With r2SCAN meta-GGA, we obtain for hexagonal N$_{4}$Si$_{3}$ (space group P6$_{3}$/m, #176) (β-Si3N4-type structure, in uniaxial strain normal to (0001), lateral lattice held) a volume change (at 1.2% tensile strain) of 1.2 %, a volume change (at 3% tensile strain) of 3.0 %, a volume change (at 6% tensile strain) of 6.0 %, a volume change (at 9% tensile strain) of 9.0 %, a volume change (at 12% tensile strain) of 12.0 % and a volume change (at 15% tensile strain) of 15.0 %.

With ωB97M-V//PBE0-D3(BJ), we obtain for gaseous ReF (remark: a ground state's spin is unsure) an energy of the septet relative to the quintet of 35.0 kJ/mol.

With DLPNO-CCSD(T)/CBS//B3LYP-D4 plus ωB97M-V/SMD solvation, we obtain for the HF-promoted aqueous-phase hydrolysis of the Si-O linkage in the SiF$_{3}$-OSiH$_{3}$ cluster representing SiO$_{2}$ (3 further explicit waters, etchant at 1 mol/L, associative path) (remark: this method missed its lab check) a Gibbs energy barrier at 25 °C (largest rise from the reactants or any minimum reached first, even off the path) of 56.1 kJ/mol and a log10 of the Eyring rate per bond in s⁻¹ (25 °C, 1 mol/L of etchant) of 3.0.

With PBE0-D3(BJ)//ωB97X-D3(BJ), we obtain for the gas-phase dissociative electron attachment e⁻ + Fe(CO)3(NCMe) → Fe(CO)3⁻ + MeCN (NCMe: acetonitrile) (remark: not checked against measurements; a ground state's spin is unsure) a thermochemical threshold energy at 0 K of -0.34 eV.

With ωB97M-V/SMD//B3LYP-D4 with no outer waters, we obtain for [Sn(C$_{2}$O$_{4}$)(OH)$_{2}$]²⁻(aq) (distorted seesaw, singlet, ligand bound by 2 carboxyl O; ligand, in any protonation state: oxalate) a HOMO energy of -8.277 eV, a LUMO energy (may be a diffuse state) of 1.025 eV, a continuum solvation energy of -832.6 kJ/mol and a dipole moment (about the center of mass) of 14.96 D.

With DD-RSH-CAM (Thomas-Fermi range), we obtain for amorphous In-Ga-Zn oxide (In:Ga:Zn = 3:1:2) (remark: a learned potential made the glass; this method's gaps are too wide, to judge by measurements; larger cells give narrower gaps) a calculated gap with tail states of 3.78 eV.

With transition-state theory on r²SCAN+rVV10, we obtain for the reaction C5H9O2* + H2O → tBuCOOH + OH* at a full inhibitor layer of pivalic acid (bound by tBuCOOH → C5H9O2* + ½ H2; 3.4 per nm²) on Cu (111), bare (1.48 nm² cell, gas at 10 Pa) (remark: this method missed its lab check on layers' densities and losses; a higher saddle may lie on the way) a Arrhenius activation energy of the reaction from the adsorbed state (250 °C) of 0.71 eV, a log10 of the prefactor of the reaction from the adsorbed state in s⁻¹ (250 °C) of 13.8, a log10 of the rate constant of the reaction from the adsorbed state in s⁻¹ (250 °C) of 6.9 and a log10 of the reaction probability per collision (250 °C) of -4.4.

Calculations on anatase TiO$_{2}$:Al,Li (1 Al replacing Ti, 1 interstitial Li, 16-formula-unit cell) (lowest arrangement found, stress-free, space group C2) with DFT (PBEsol) (remark: not checked against measurements) yield a lowest zone-center optical phonon (49-atom cell, no LO-TO splitting) of 75 cm-1 and a highest zone-center optical phonon (49-atom cell, no LO-TO splitting) of 808 cm-1.

With RPBE//rev-vdW-DF2, we obtain for CH$_{3}$F(ads) → CH$_{3}$(ads) + F(ads) on the Mo(110) surface an activation barrier from the adsorbed reactant of 0.80 eV and an energy of the transition state relative to the gas-phase reactant of 0.88 eV.

With r²SCAN+rVV10, we obtain for an Al atom (bonded to 3 C, and to O of the surface) of intact adsorbed AlMe3 on clean MgO(100) (coverage 0.71 per nm²) a shortest bond length Al-C of 1.99 Å, a longest bond length Al-C of 2.01 Å, a bond length Al-O (to the surface) of 1.86 Å and a height above the adsorbate-free surface's top heavy atom of 2.1 Å.

With ωB97M-V/SMD//B3LYP-D4 with 12 explicit outer waters, we obtain for the reaction [VF(H$_{2}$O)$_{5}$]²⁺ ⇌ [VF(OH)(H$_{2}$O)$_{4}$]⁺ + H⁺ in aqueous solution (remark: this method missed its lab check; the method's mean absolute error on like measurements is 1.6 log units) a pKa at 25 °C of 2.2 and a standard Gibbs energy of reaction at 25 °C of 12.8 kJ/mol.

Calculations on C substituting for Si ($\mathrm{C_{Si}}$) in hexagonal Si$_{2}$V (space group P6$_{2}$22, #180) with DFT (PBEsol) (remark: not checked against measurements) yield a formation energy relative to that of C's most stable site (extreme V-rich limit, where a native defect costs no energy) of 0.00 eV, a formation energy relative to that of C's most stable site (extreme Si-rich limit, where a native defect costs no energy) of 1.42 eV and a formation energy relative to that of C's most stable site (chemical potentials midway between their two extremes) of 0.44 eV.

Calculations on an O atom (bonded to 1 In, 2 Ga and 1 Zn at 1.91 to 2.33 Å) in amorphous In-Ga-Zn oxide (In:Ga:Zn = 1:3:2) (defect-free, quenched sample 1) with r²SCAN with semicore states (remark: such values missed their lab check; a learned potential made the glass; the sign means little, as η is near 1) yield a quadrupole coupling C_Q of ¹⁷O of 1.94 MHz.

Calculations on the aqueous cleavage of the Si-Ge bond of Si(GeH3)F2-GeH3 (a cluster model of SiGe) by water (3 further explicit waters, in pure water, associative path) with ωB97M-V/SMD//B3LYP-D4 (remark: this method missed its lab check) yield a Gibbs energy of the reactant complex relative to the separated reactants (25 °C) of 19.7 kJ/mol, a Gibbs energy of the first transition state relative to the separated reactants (Si-O forms and 2 H transfers, 25 °C) of 53.4 kJ/mol, a Gibbs energy of the first intermediate relative to the separated reactants (adduct, 25 °C) of 29.8 kJ/mol, a Gibbs energy of the second transition state relative to the separated reactants (Si-Ge breaks, 25 °C) of 62.0 kJ/mol, a Gibbs energy of the second intermediate relative to the separated reactants (with the bond broken and a new group on the center, 25 °C) of 44.7 kJ/mol and a Gibbs energy of the product complex relative to the separated reactants (25 °C) of -88.9 kJ/mol.

Calculations on CH$_{3}$CH(ads) → CH$_{2}$CH(ads) + H(ads) on Al-terminated Al$_{3}$Ta(110) with rev-vdW-DF2 yield a C-H distance in the transition state (breaking bond) of 1.64 Å, a magnitude of the transition state's imaginary frequency (rigid slab) of 1050 cm-1, a net Bader charge on the adsorbate in the transition state of -1.61 e and a zero-point correction to the forward barrier of -0.14 eV.

Calculations on the reaction HF(g) → HF(surface, split or whole) on HF-covered Si(111):H (one H atop each top-layer Si atom, 5.2 adsorbed HF per nm²) (1.15 nm² cell) with RPBE//r²SCAN+rVV10 (remark: r2SCAN+rVV10 missed its lab check on metals; a rebuilt layer, which a real surface needn't reach) yield a mean reaction energy (from zero up to this coverage) of -0.74 eV and a mean reaction energy (from 3.5 per nm² up to this coverage) of -0.63 eV.

With HSE06 on r²SCAN+rVV10 geometries, we obtain for 4H hexagonal CaHfO3 (stress-free) (remark: not checked against measurements; the 4H hexagonal cell's phonons weren't tested) an energy relative to the perovskite phase of 500.2 meV per formula unit.

Calculations on an O atom (bonded to 3 Ga; 3.01 Å from the defect) (the higher in coupling of 2 such) at an O vacancy holding two H (charge 0; as two H on metals; the missing O was bonded to 3 Ga; nearest metals Ga at 1.8 Å, Ga at 1.8 Å, Ga at 2.5 Å, Ga at 3.1 Å and Ga at 3.5 Å) in amorphous Ga2O3 with LAK on r²SCAN geometries (remark: such values missed their lab check; a learned potential made the glass) yield a quadrupole coupling C_Q of ¹⁷O of 5.91 MHz.

With rev-vdW-DF2, we obtain for Al(CH$_{3}$CH(CH$_{2}$)CH$_{3}$)_ads + H_ads → Al_ads + CH$_{3}$CH(CH$_{3}$)CH$_{3}$_ads on a NiAl(110) slab with a mixed Al/Ni top layer (remark: this method missed its lab check) an activation barrier from the separately adsorbed reactants of 1.73 eV.

Calculations on the H-Al pair ($\mathrm{H_{i}}$–$\mathrm{Al_{Si}}$) in alpha-quartz O$_{2}$Si (charge +1, spin 1/2, about C1 symmetry, nucleus: H with 1 O at 0.98 Å, part of the defect, 3.33 Å from the atom with the most spin) with r²SCAN on HSE06 geometries (remark: HSE06, which gave the structure, may spread the hole too far) yield an isotropic ¹H hyperfine coupling a of 0.08 MHz, an axial ¹H hyperfine coupling b (A∥ = a + 2b) of 1.20 MHz and a net spin on the atom (in its Voronoi cell) of -0.001 electrons.

With DD-PBE0 on HSE06 geometries, we obtain for the H-P pair ($\mathrm{H_{i}}$–$\mathrm{P_{N}}$) in GaN (charge 0, spin 1/2, about Cs symmetry, nucleus: Ga with 3 N at 1.93 to 1.94 Å and 1 P at 2.27 Å, 3.95 Å from the atom with the most spin) (remark: this charge is never the stable one) a quadrupole coupling eQVzz/h of ⁶⁹Ga of 12.5 MHz and a net spin on the atom (in its Voronoi cell) of 0.129 electrons.

Calculations on an O atom (neighbours Ga at 1.87 Å (which has 3 O), In at 2.12 Å (4 O), In at 2.16 Å (4 O); 1.98 Å from the defect) at an O vacancy (charge +1; the missing O was bonded to 1 In, 1 Ga and 1 Zn; nearest metals Ga at 1.5 Å, Zn at 2.0 Å, In at 2.4 Å, Zn at 3.0 Å and In at 3.6 Å) in amorphous InGaZnO4 of low density (5.24 g/cm³) with LAK on r²SCAN geometries (remark: not checked against measurements; a learned potential made the glass; this form is never the stable one in HSE06) yield an isotropic ¹⁷O hyperfine coupling of -56.4 MHz, a principal ¹⁷O hyperfine value (smallest in size) of -44.5 MHz, a principal ¹⁷O hyperfine value (middle in size) of -44.7 MHz and a principal ¹⁷O hyperfine value (largest in size) of -80.0 MHz.

Calculations on the gas-phase dissociative ionization e⁻ + AlMe2(NEtMe) → AlMe(NEtMe) + CH3⁺ + 2 e⁻ with ωB97M-V//ωB97X-D3(BJ) (remark: not checked against measurements) yield a thermochemical threshold energy at 0 K of 13.44 eV.

With HISS, we obtain for a carbon dangling bond back-bonded to three silicon atoms near the interface of SiO$_{2}$ on the polar basal faces of 4H-SiC (model #3) (1.0 Å into the 4H-SiC from interface 2, the C face, (000-1), of 4H-SiC against SiO2, Fermi level at the VBM of 4H-SiC, against H2 molecules) (remark: one site in one model; not checked against measurements) a formation energy from the H-passivated site (charge +1) of 2.34 eV, a formation energy from the H-passivated site (charge 0) of 2.26 eV and a formation energy from the H-passivated site (charge -1) of 4.58 eV.

Calculations on thermal ALD of CoSi2 on Si-terminated CoSi2(111) from Co(Me-amd)2, then SiH4, then H2 (doses: 10 Pa for 2 s then 100 Pa for 10 s then 100 Pa for 10 s, with 5 s purges, Me-amd: N,N'-dimethylacetamidinate) with a mean-field microkinetic model on optB88-vdW//rev-vdW-DF2 (worse than guessing on published processes) (remark: this model missed its lab check; growth from the precursor alone may be false; the precursor already loosens a ligand as it lands; the model has no sink for the precursor's carbon, so any that stays limits growth; unlimited, CVD-like growth from an endless supply of gas, with solid C favoured; the amount may depend on the film's assumed reach) yield a net Co growth per cycle (400 °C) of 62 atoms/nm² and a net Si growth per cycle (400 °C) of 120 atoms/nm².

Calculations on the surface reaction AlH$_{3}$I* → AlH$_{3}$* + I* on the Al-terminated γ-TiAl(110) surface with harmonic transition-state theory on rev-vdW-DF2 (remark: this method missed its lab check on barriers; a bond is so stretched that an adsorbate may be little more than its pieces) yield a log10 of the forward rate constant in s⁻¹ (200 °C) of 7.4, a log10 of the forward rate constant in s⁻¹ (300 °C) of 8.3 and a log10 of the forward rate constant in s⁻¹ (400 °C) of 9.0.

With r2SCAN meta-GGA, we obtain for interstitial O in a stack of monoclinic HfO2(001) between TaC(001) electrodes (2.6 Å from the electrode's outer plane at interface 1, 7.5×10¹³ per cm²) (remark: one site in one model; the defect moves or rebonds away from this site; includes a wider rearrangement of the stack; only its sign was checked against measurements) a shift of the electron barrier (positive if the effective work function rises) of 0.32 eV.

With HSE06 hybrid DFT, we obtain for Pt on Zn's site in wurtzite ZnO (space group P63mc) (charge +1, spin 1/2, about Cs symmetry, nucleus: O with 3 Zn at 1.96 to 1.98 Å and 1 Pt at 2.21 Å, 2.21 Å from the atom with the most spin) a principal ¹⁷O hyperfine value (smallest in size) of -71.6 MHz, a principal ¹⁷O hyperfine value (middle in size) of -71.7 MHz, a principal ¹⁷O hyperfine value (largest in size) of -188 MHz and a core-polarization part of the isotropic ¹⁷O hyperfine coupling of 32.5 MHz.

With ωB97M-V/SMD//B3LYP-D4 with no outer waters, we obtain for H$_{2}$S$_{2}$O$_{3}$ in an aqueous medium (singlet, protonated at S and sulfuryl O; ligand, in any protonation state: thiosulfate) an intrinsic atomic orbital charge on the most negative donor atom of -0.96 e and an intrinsic atomic orbital charge on the most positive H of 0.454 e.

Calculations on B on Sb's site in orthorhombic Sb2Se3 (space group Pnma) (on the 4c site with 6 Se neighbours at a mean 2.95 Å) with r²SCAN+rVV10 yield a distance from the B atom to its nearest neighbour, Se (charge 0) of 1.96 Å, a displacement of the B atom from the lattice site (charge 0) of 1.31 Å, a distance from the B atom to its nearest neighbour, Se (charge -2) of 1.93 Å and a displacement of the B atom from the lattice site (charge -2) of 1.77 Å.

Calculations on the reaction N-H* + Hf(NMe2)4 → N-Hf(NMe2)3* + HNMe2 (first ligand exchange) on aminated monoclinic HfO2(001), with 3.8 bridging NH2 and 3.8 bridging OH per nm² (1.06 nm² cell) with rev-vdW-DF2//r²SCAN+rVV10 (remark: not checked against measurements) yield an adsorption energy before reaction (negative if bound) of -0.96 eV, a reaction energy (from the separated reactants to the separated products) of -0.81 eV, a reaction energy (from the separated reactants to the separated products, at the best site found) of -0.87 eV, a reaction energy (from the separated reactants to the adsorbed products, before desorption) of -1.08 eV and a desorption energy of the gaseous product of 0.27 eV.

With ωB97X-D3(BJ), we obtain for the gas-phase reaction WCl5 + Si(OOH)(OSiH3)3 → W(OOSi(OSiH3)3)Cl4 + HCl (second reactant: a molecular model of a hydroperoxide; surface modeled: silica) an activation entropy at 298 K and 1 bar (from separated reactants, doublet path) of -197.5 J/(mol K) and a zero-point contribution to the activation enthalpy (from separated reactants, doublet path) of -11.0 kJ/mol.